DFT results

Calculations on ordered Mg₀.₈Zn₀.₂S₀.₄Se₀.₆ (space group Imm2) (+1.5% biaxial strain parallel to (001), zero out-of-plane strain) with r2SCAN (remark: without LO-TO splitting) yield a highest optical phonon frequency at Γ of 356 cm^-1.

With PBEsol, we obtain for CuCdAs (space group P6₃mc) (remark: without LO-TO splitting) a highest optical phonon frequency at Γ of 205 cm^-1.

Calculations on Sc₄MoAl₃ (space group I4/mmm) with PET-OMat-S (machine-learned potential) yield a minimum optical phonon frequency ω_min at the Γ point (imaginary modes negative) of 103.7 cm^-1.

With r2SCAN+SOC, we obtain for Y2GeC (space group R-3m) an enthalpy of formation of -0.6 eV per atom.

Calculations on LaInCu₂O₄ (space group P3̄m1) with SevenNet-l3i5+D3(BJ) (machine-learned potential) yield a G_H of 21.42 GPa, a modulus of elasticity (Hill average) of 60.29 GPa, a stiffness matrix element C11 of 129.1 GPa, a stiffness matrix element C12 of 73.34 GPa, a stiffness matrix element C13 of 92.42 GPa and a stiffness matrix element C33 of 272.4 GPa.

With PBEsol, we obtain for Mg₂Cd₃ZnS₆ (space group P4̄m2) (remark: without LO-TO splitting) a highest optical phonon frequency at Γ of 391 cm^-1.

Calculations on InGaAlSb3 (space group C2221) with DD-PBE0+SOC yield a calculated band gap of 0.4 eV.

Calculations on V₃W₅ (space group Im3̄m) with r2SCAN yield a unit-cell edge length a of 6.191 Å, a density of 15.01 g/cm³ and an average distance from each atom to its closest neighbor of 2.681 Å.

With MS2, we obtain for Cu3Au-type PtCu₃ (+1.2% (001) biaxial strain) an electronic DOS in a window of about ±0.2 eV centered on the Fermi energy of 0.502 states/eV per atom.

With HISS, we obtain for CrAl3 (space group I4/mmm) a magnetic moment of 0.0 μB/atom.

Calculations on La₂RuAgC (space group P4/mmm) with PBEsol+SOC yield an electronic DOS in a window of about ±0.2 eV centered on the Fermi energy of 0.541 states/eV per atom.

Calculations on TeSeO₆ (space group R3̄) (+1.2% strain applied along the [0001] axis) with PBEsol (remark: doubtful) yield an average high-frequency dielectric constant of 6.495 and a direction-averaged n(0) of 2.548.

Calculations on AuAl₃P₄ (space group P3m1) with PET-OMat-S (machine-learned potential) yield a stiffness matrix element C44 of 20.93 GPa, a Voigt-Reuss-Hill Poisson ratio ν_VRH of 0.333, a longitudinal wave speed c_L in a polycrystal of 5.541 km/s, a polycrystalline transverse sound velocity of 2.771 km/s and a Θ_D (elastic) of 334.8 K.

Calculations on ordered Hg₀.₂Zn₀.₈Se₀.₄Te₀.₆ (space group R3m) (-1.2% strain applied along the [112̄0] axis) with PET-OMat-S+D3(BJ) (machine-learned potential) yield a minimum optical phonon frequency ω_min at the Γ point (imaginary modes negative) of 16.78 cm^-1.

Calculations on ordered AlP₀.₂Sb₀.₈ (space group R3m) with PBEsol yield a G_H of 30.67 GPa, a modulus of elasticity (Hill average) of 78.16 GPa, a stiffness matrix element C11 of 102.7 GPa, a stiffness matrix element C12 of 36.43 GPa and a stiffness matrix element C13 of 31.90 GPa.

Calculations on Ba₃GeN (space group Pm3̄m) with PBEsol yield an enthalpy of formation of -0.5 eV per atom.